Lu<sub>3</sub>Y<sub>7</sub>In<sub>6</sub> (space group No. 189) was studied in r²SCAN, where its net transport spin polarization along the majority-spin direction equals -19 %, its lowest intraband plasma frequency over all polarization directions equals 1.50 eV, its largest principal plasma frequency equals 1.56 eV, its electron mean free path–resistivity product λρ_0 equals 36.0 10⁻¹⁶ Ω m², its ρ<sub>0λ</sub> along the optimal transport axis equals 35.6 10⁻¹⁶ Ω m² and its worst-axis ρλ product equals 36.8 10⁻¹⁶ Ω m².
Within r²SCAN+rVV10, La<sub>3</sub>Ge<sub>3</sub>Cl<sub>2</sub> (space group No. 12) is found to have a net transport spin polarization along the majority-spin direction of 0.0 %, a square root of the Fermi-surface average of v_F² of 3.47 10⁵ m/s, a lowest intraband plasma frequency over all polarization directions of 0.64 eV, an electron mean free path–resistivity product λρ_0 of 51.8 10⁻¹⁶ Ω m², a ρ<sub>0λ</sub> along the optimal transport axis of 23.4 10⁻¹⁶ Ω m² and a worst-axis ρλ product of 330.5 10⁻¹⁶ Ω m².
Pd<sub>3</sub>Be (space group No. 121) was studied in r²SCAN, where its net transport spin polarization along the majority-spin direction equals 0.0 %, its lowest intraband plasma frequency over all polarization directions equals 3.26 eV, its largest principal plasma frequency equals 3.38 eV, its electron mean free path–resistivity product λρ_0 equals 22.3 10⁻¹⁶ Ω m², its ρ<sub>0λ</sub> along the optimal transport axis equals 18.9 10⁻¹⁶ Ω m² and its worst-axis ρλ product equals 24.6 10⁻¹⁶ Ω m².
Within r²SCAN, D022 TiAl<sub>3</sub> is found to have a net transport spin polarization along the majority-spin direction of 0.0 %, a lowest intraband plasma frequency over all polarization directions of 4.14 eV, a largest principal plasma frequency of 4.54 eV, an electron mean free path–resistivity product λρ_0 of 14.4 10⁻¹⁶ Ω m², a ρ<sub>0λ</sub> along the optimal transport axis of 14.1 10⁻¹⁶ Ω m² and a worst-axis ρλ product of 14.9 10⁻¹⁶ Ω m².
Within r²SCAN+rVV10, Y3Ge3Br2 (space group C2/m) is found to have a net transport spin polarization along the majority-spin direction of 0.0 %, a square root of the Fermi-surface average of v_F² of 3.66 10⁵ m/s, a lowest intraband plasma frequency over all polarization directions of 1.09 eV, an electron mean free path–resistivity product λρ_0 of 46.9 10⁻¹⁶ Ω m², a ρ<sub>0λ</sub> along the optimal transport axis of 26.1 10⁻¹⁶ Ω m² and a worst-axis ρλ product of 144.0 10⁻¹⁶ Ω m².
Within r²SCAN, Th<sub>3</sub>Pd<sub>5</sub> (space group No. 189) is found to have a net transport spin polarization along the majority-spin direction of 0.0 %, a lowest intraband plasma frequency over all polarization directions of 3.05 eV, a largest principal plasma frequency of 3.93 eV, an electron mean free path–resistivity product λρ_0 of 19.1 10⁻¹⁶ Ω m², a ρ<sub>0λ</sub> along the optimal transport axis of 14.6 10⁻¹⁶ Ω m² and a worst-axis ρλ product of 22.5 10⁻¹⁶ Ω m².
Th<sub>3</sub>PtCd<sub>5</sub> (space group No. 174) was studied in r²SCAN, where its net transport spin polarization along the majority-spin direction equals 0.0 %, its lowest intraband plasma frequency over all polarization directions equals 2.07 eV, its largest principal plasma frequency equals 3.09 eV, its electron mean free path–resistivity product λρ_0 equals 30.8 10⁻¹⁶ Ω m², its ρ<sub>0λ</sub> along the optimal transport axis equals 19.3 10⁻¹⁶ Ω m² and its worst-axis ρλ product equals 44.1 10⁻¹⁶ Ω m².
Lu<sub>3</sub>Ir (space group No. 62) was studied in r²SCAN, where its net transport spin polarization along the majority-spin direction equals 0.0 %, its lowest intraband plasma frequency over all polarization directions equals 2.07 eV, its largest principal plasma frequency equals 2.28 eV, its electron mean free path–resistivity product λρ_0 equals 29.1 10⁻¹⁶ Ω m², its ρ<sub>0λ</sub> along the optimal transport axis equals 26.9 10⁻¹⁶ Ω m² and its worst-axis ρλ product equals 31.4 10⁻¹⁶ Ω m².
Within r²SCAN+rVV10, LuRhIr<sub>2</sub>B<sub>2</sub> (space group No. 65) is found to have a net transport spin polarization along the majority-spin direction of 0.0 %, a square root of the Fermi-surface average of v_F² of 5.81 10⁵ m/s, a lowest intraband plasma frequency over all polarization directions of 2.97 eV, an electron mean free path–resistivity product λρ_0 of 15.1 10⁻¹⁶ Ω m², a ρ<sub>0λ</sub> along the optimal transport axis of 7.8 10⁻¹⁶ Ω m² and a worst-axis ρλ product of 30.8 10⁻¹⁶ Ω m².
Within r²SCAN+rVV10, YGaI (space group No. 164) is found to have a net transport spin polarization along the majority-spin direction of 0.0 %, a square root of the Fermi-surface average of v_F² of 2.80 10⁵ m/s, a lowest intraband plasma frequency over all polarization directions of 0.71 eV, an electron mean free path–resistivity product λρ_0 of 93.2 10⁻¹⁶ Ω m², a ρ<sub>0λ</sub> along the optimal transport axis of 71.6 10⁻¹⁶ Ω m² and a worst-axis ρλ product of 234.8 10⁻¹⁶ Ω m².
Y<sub>5</sub>GeSi<sub>2</sub> (space group No. 63) was studied in r²SCAN+rVV10, where its net transport spin polarization along the majority-spin direction equals 0.0 %, its square root of the Fermi-surface average of v_F² equals 2.29 10⁵ m/s, its lowest intraband plasma frequency over all polarization directions equals 1.65 eV, its electron mean free path–resistivity product λρ_0 equals 42.7 10⁻¹⁶ Ω m², its ρ<sub>0λ</sub> along the optimal transport axis equals 34.8 10⁻¹⁶ Ω m² and its worst-axis ρλ product equals 48.7 10⁻¹⁶ Ω m².
Within r²SCAN, YbRu<sub>2</sub>As<sub>2</sub> (space group No. 139) is found to have a net transport spin polarization along the majority-spin direction of 0.0 %.